Calculated properties

Calculations on the gas-phase dissociation Mo(EtCp)(CO)2⁻ → Mo(CO)2⁻ + EtCp with ωB97M-V//ωB97X-D3(BJ) (remark: not checked against measurements) yield an energy of dissociation at 0 K of 4.85 eV.
Calculations on cyclo-CH(CH3)CH2CH2CH2CH2 adsorbed on Pt(111) with rev-vdW-DF2 yield a zero-point energy change on adsorption (ΔZPE) of -0.08 eV, a q_ads (Bader) of 0.11 e, a ΔWF on adsorption, 1.29 nm² per adsorbate of -0.62 eV and a largest harmonic frequency of the adsorbed species of 2997 cm^-1.
With detailed balance with unit sticking on optB88-vdW//rev-vdW-DF2, we obtain for cyclo-CH2CH2CH2CHCH adsorbed on Ru(10-15) (remark: the same calculation in rev-vdW-DF2 missed its lab check on binding energies) a desorption rate constant at 200 °C, log10(k/s⁻¹) of -2.5, a desorption rate constant at 300 °C, log10(k/s⁻¹) of 1.0 and a desorption rate constant at 400 °C, log10(k/s⁻¹) of 3.4.
Calculations on a self-supporting (001)-cut sheet of tetragonal anatase (I41/amd) TiO2 made up of 6 layers of cations (2×2 supercell, 3 H2O adsorbed on each surface per 57 Å² cell) with r²SCAN+rVV10 (remark: not checked against measurements; these methods wrongly put other TiO2 phases below rutile) yield an excess energy over bulk rutile (space group P42/mnm) and isolated H2O at 0 K of 65.0 meV per cation and a bulk energy difference ΔE (parent crystal minus P42/mnm rutile) of -4.3 meV per cation.
With PBEsol, we obtain for Sr-doped polar orthorhombic ZrO2 (Pca2₁) with Sr on 3.12% of cation sites and charge-compensating vacancies on 1.56% of O sites (one Zr31SrO63 quasi-random supercell as a single-domain (111) film, equibiaxial strain of +2%, Voigt axes set with 1 on the long axis and 3 on the polarization vector counted from the fluorite structure) (remark: not checked against measurements) a 33 component of the piezoelectric stress tensor e of -1.33 C m⁻², a 31 component of the piezoelectric stress tensor e of -1.97 C m⁻², a 32 component of the piezoelectric stress tensor e of -1.97 C m⁻², a 15 component of the piezoelectric stress tensor e of -0.40 C m⁻² and a 24 component of the piezoelectric stress tensor e of 0.72 C m⁻².
With rev-vdW-DF2, we obtain for TaF3* → TaF2* + F* on the Al-terminated Al3Ta(110) surface (remark: this method missed its lab check) an intrinsic activation energy of the surface step, from the adsorbed reactant of 0.36 eV and a transition-state energy referenced to the vapor-phase reactant of -2.99 eV.
Calculations on water attack on Si(GeH3)2(SiH3)–H (molecular model of SiGe) with Si–H bond scission in the aqueous phase (in neat water with 3 additional explicit waters, associative route) with LC-ωPBE-D3(BJ)/SMD//B3LYP-D4 (remark: this method missed its lab check; in ωB97M-V/SMD it lies below a neighboring minimum, so is no barrier from that side) yield a Gibbs free energy of the first transition state (Si-O bond formation and 2 H transfers) relative to the separated reactants at 25 °C of 120.4 kJ mol⁻¹.
With PBEsol ΔSCF on r²SCAN+rVV10 geometries, we obtain for a Ga atom (in GaHO; bonded to O, and to 4 O of the surface) of the adsorbed product of the step (O)2GaEt* + H2O → (O)2Ga(OH)* + C2H6 (earlier: GaEt3 binds at O-H and loses Et as C2H6, then the grafted group loses Et as C2H6 to another O-H) on hydroxylated β-Ga2O3(010) at a terminal OH coverage of 5.8 nm⁻² and a bridging OH coverage of 5.8 nm⁻² (θ = 0.73 nm⁻²) (remark: not checked against measurements; the product may have lower forms) a core-level Ga 2p3/2 binding-energy shift (relative to Ga bonded to 3 C in gaseous GaEt3) of -0.46 eV.
With rev-vdW-DF2, we obtain for an ordered monolayer of the phosphonic acid C4H11O3P (R-PO(OH)2 → RPO3H* + ½ H2, R = butyl) on bare Cu(100) (4.51 molecules per nm², 2 per cell) (remark: this kind of calculation missed its lab check; such changes were mostly too negative) a change in work function after coating (Δφ) of -0.96 eV.
Calculations on the band of the Si-O stretch of OH bonded to Si (mixed with the bend of OH bonded to Si; motion of the slab's own bonds; one mode per cell) at the reacting site before the step Hf-O-H* + SiH3(NiPr2) → Hf-O-SiH3* + HNiPr2 (earlier: HfCl4 binds at O-H and loses Cl as HCl, then H2O replaces the grafted group's Cl with OH, releasing HCl (three times)) on low-cristobalite SiO2(101) (single-silanol coverage: 4.9 nm⁻²) (computational cell 1.6 nm² in area) with r²SCAN+rVV10 (remark: not checked against measurements) yield an infrared band strength per cell for out-of-plane polarisation of 60 km/mol.
Calculations on a Pt_i center in α-Al2O3 (net charge 0 e) with r2SCAN yield a Bader charge on a single Al atom at 3.4 Å from the defect centre of 2.51 e, a Bader charge on a single O atom at 3.6 Å from the defect centre of -1.67 e, a Bader charge on a single Al atom at 4.4 Å from the defect centre of 2.50 e and a Bader charge on a single Al atom at 4.6 Å from the defect centre of 2.50 e.
Calculations on a Zn atom (neighbours O at 1.92, 1.96, 2.05 and 2.16 Å; nearest metal In at 3.02 Å) in amorphous InGaZnO_x (In/Ga/Zn molar ratio 2/1/1) (no defects, quench #2) with HSE06 ΔSCF on r²SCAN geometries (remark: not checked against measurements; a learned potential made the glass) yield a Zn 2p BE shift vs. mean Zn BE of the defect-free film of 0.11 eV.
Calculations on an MFM capacitor at 0 V (ferroelectric: Pca21 Hf0.5Zr0.5O2 (001), both electrodes: Si-terminated CoSi2 (001)) (t = 16 cation layers, ordered alloy, fluorite CoSi2 strain-matched to the film, abrupt monodomain model, P = 0 for cubic fluorite) with RPBE on r²SCAN+rVV10 geometries (remark: the same calculation in r2SCAN+rVV10 missed its lab check; the electrode is strained by up to 5.1%; includes any change in the interface's bonding) yield a ΔΦ_B for electrons (P away from electrode − P toward electrode) of 0.02 eV.
With ωB97M-V/SMD//B3LYP-D4 with no outer waters, we obtain for the aqueous conversion of [Zr(H2O)8]⁴⁺ (square antiprismatic, singlet) to [Zr(H2O)9]⁴⁺ (tricapped trigonal prismatic, singlet) (H₂O(l) used to balance the equation) (remark: not checked against measurements) a standard Gibbs energy difference (products − reactants) at 25 °C of 27.7 kJ mol⁻¹.
Calculations on a vacuum-separated HfO2 (-111) slab containing 2 cation layers and constructed from the monoclinic structure (space group P21/c) (surface loading of 4 H2O for every 44 Å² of each face) with r²SCAN+rVV10 (remark: this method missed its lab check) yield a specific surface energy (mean of both faces, relative to the crystal and free H2O at 0 K) of -0.40 J/m2 and an adsorption energy per H2O relative to the bare film (negative if favorable) of -1.263 eV.
Calculations on a Si atom (in C6H15O3Si; bonded to 3 O, and to O of the surface) of reacted Si(OEt)4 (split into C6H15O3Si (on Mo and O) and C2H5O (on Mo)) on Mo(110), with half a layer of O in threefold hollows (2×1) (coverage 0.89 per nm²) with PBEsol ΔSCF on r²SCAN+rVV10 geometries (remark: its lab check passed, but had no case like this; other products may be lower) yield an E_B(Si 2p3/2) (E_F = 0, calibrated to one experimental line) of 102.37 eV.
Calculations on the splitting of surface-bound CHNH into surface-bound CNH and one hydrogen adatom on the (001) face of beta-Mo2N terminated by molybdenum and nitrogen with harmonic transition-state theory on rev-vdW-DF2 (remark: this method missed its lab check on barriers; the program warned about an electronic state) yield a log10 of the site-normalized backward rate constant in s⁻¹ at unit coverages, 300 °C of 7.9.
With r2SCAN, we obtain for a Zn atom (bonded to 4 O; 3.83 Å from the defect) at an O vacancy holding one H (charge +1; as H on metal; the missing O was bonded to 2 In and 1 Ga; nearest metals Ga at 1.7 Å, In at 2.0 Å, In at 2.4 Å, Ga at 3.3 Å and Zn at 3.8 Å) in amorphous InGaZnO4 with a low mass density of 4.75 g cm⁻³ (remark: such values missed their lab check; a learned potential made the glass) a C_Q (e²qQ/h) of ⁶⁷Zn of -27.4 MHz and a quadrupolar asymmetry of 0.59.
With RPBE//r²SCAN+rVV10, we obtain for initially bare CoSi2(111), ending in a Si-Co-Si trilayer, after adsorbing 3.6 H per nm² (1.10 nm² cell) a surface work function of 4.74 eV and a work function change relative to the unmodified surface of -0.31 eV.
With r²SCAN+rVV10, we obtain for the etch step (*NH)2(*O)Si(OH) + HF(g) → (*NH)2SiF(OH) + *OH (HF breaking the Si-O back bond, with a neighbouring group of the surface as the proton's relay) on amorphous Si2N2O surface bearing 1.7 NH2 groups, 3.4 OH groups and 3.4 NH groups per square nanometer (site: Si, initial bonds: O 1.62 Å, O 1.66 Å, N 1.70 Å, N 1.73 Å, bond broken: 1.66 Å, cell area: 1.18 nm²) (remark: not checked against measurements; one patch of a glass that a learned potential made; one site of one small amorphous model; the surface is metastable, as it has a lower form) a reactant adsorption energy (negative if bound) of -0.52 eV and an E(product) − E(separated reactants) at the best site found of -0.85 eV.
Calculations on Hf(NO3)4 adsorbed on Cu2O(100) with 5.6 bridging OH/nm² (model of native copper oxide) (1.43 nm² of surface per supercell) with r²SCAN+rVV10 (remark: not checked against measurements) yield a molecular adsorption energy (negative if bound) of -1.90 eV.
With DD-r²SCAN, we obtain for the N_Si-O_i complex in Si (lowest-energy configuration for each charge state) a V_rel (q = +1, E_F = VBM) of -15.1 Å³, a trace of the relaxation volume tensor for q = +1, E_F at the CBM of -17.8 Å³, a minimum dE_f/dε over defect orientations for biaxial tensile strain in the (001) plane, q = +1, E_F at the VBM of 108 meV/%, a (dE_f/dε_∥)_max over orientations, (001) biaxial strain, tension positive, q = +1, E_F = E_VBM of 123 meV/%, a minimum ∂E_form/∂ε over orientations, uniaxial tension along [110] with lateral relaxation, charge state +1, Fermi level at E_v of 9 meV/% and a maximum strain derivative of the defect formation energy over orientations, uniaxial tension along [110], charge state +1, Fermi level at the VBM of 106 meV/%.
Calculations on P42/nmc-phase ZrO2 whose cation sites are 12.5% Y and whose O sites are 3.12% vacant, the vacancies compensating the dopant (-2% biaxial strain relative to the polar phase's (111) plane, lowest-energy orientation for this phase, one Zr28Y4O62 SQS cell) with r²SCAN+rVV10 yield a mean net Bader charge of Y of 2.26 e, a mean net Bader charge of Zr of 2.69 e and a mean net Bader charge of O of -1.36 e.
Calculations on O hopping between interstitial positions in TiSi2 (Fddd) with r2SCAN (remark: not checked against measurements; reaching this path from the most stable site may cost more) yield a migration energy for three-dimensional diffusion excluding zero-point energy of 0.58 eV and a ZPE-corrected migration barrier for 3D diffusion of 0.56 eV.
With PBEsol (partly with r²SCAN force constants) + T-matrix and Boltzmann transport, we obtain for a C_As center in InAs (1×10²⁰ cm⁻³ of defects in the -1 charge state, neglecting phonon-carrier scattering) (remark: the same calculation in r2SCAN missed its lab check on dopants that give free carriers; the defect's scattering is probably a little low; the host's gap nearly or wholly closes in this functional) a lattice thermal conductivity κ_L at 300 K for a boundary mean free path of 20 nm of 2.63 W m⁻¹ K⁻¹, a lattice thermal conductivity κ_L at 300 K for a boundary mean free path of 100 nm of 5.26 W m⁻¹ K⁻¹ and a lattice thermal conductivity κ_L at 300 K for a boundary mean free path of 1000 nm of 10.1 W m⁻¹ K⁻¹.
Calculations on BBB adsorbed on the Al-terminated θ-CuAl2(001) surface with rev-vdW-DF2 yield a q_ads (Bader) of -3.42 e, a ΔWF on adsorption, 1.46 nm² per adsorbate of 0.40 eV and a largest harmonic frequency of the adsorbed species of 1230 cm^-1.
Calculations on the Na + Mn system (two neutral atoms in free space) (head-on approach along the lowest potential curve found, at the stated c.m. energy) with scalar-relativistic PBE0 (remark: not checked against measurements) yield an apsis of the collision at 1000 eV of 0.4134 angstrom and an apsis of the collision at 3000 eV of 0.2655 angstrom.
With r²SCAN-D4/SMD//B3LYP-D4, we obtain for the aqueous cleavage of the Si-Si bond of Si(SiH3)F2-SiH3 (a cluster model of silicon) by OH⁻ (3 further explicit waters, etchant at 1 mol/L, an alternative to the lowest path found, associative path) (remark: this method missed its lab check) a ΔG‡(25 °C, largest rise from reactants or any earlier minimum) of 45.7 kJ mol⁻¹.
Calculations on wurtzite GaN with 41.7% Sc on the cation sublattice, the Sc atoms filling neighboring basal planes in turn (Ga28Sc20N48 cell at zero stress, uniform ferroelectric switching through the h-BN-like structure) with r²SCAN+rVV10 (remark: not checked against measurements) yield a switching barrier E_b of 151.2 meV per formula unit and an end-point energy difference of the switching path (final minus initial) at fixed dopant arrangement of -2.9 meV per formula unit.
Calculations on the oxidation of the Si–Si bond in the silicon cluster model Si(OH)3-SiH3 by HO2⁻ in aqueous solution (1 further explicit water, etchant at 1 mol/L, multistep oxidation) with ωB97M-V/SMD//B3LYP-D4 (remark: this method missed its lab check; with so few waters the separated reactants lie too high, so the etchant seems too reactive) yield a ΔG‡(25 °C, largest rise from reactants or any earlier minimum) of 28.7 kJ mol⁻¹ and a lg(k/s⁻¹) per bond from Eyring theory at 25 °C and c(etchant) = 1 mol/L of 7.8.
With HSE06, we obtain for an Ir_Zr center in t-ZrO2 (remark: a further charge may be stable) a highest stable charge q of 7 e and a lowest stable defect charge state of -3 e.
With HSE06, we obtain for Ba3CrN3 (P63/m) (r2SCAN-relaxed structure) (remark: the structure isn't fully relaxed) a ⟨v_F⟩ of 4.03 ×10⁵ m/s.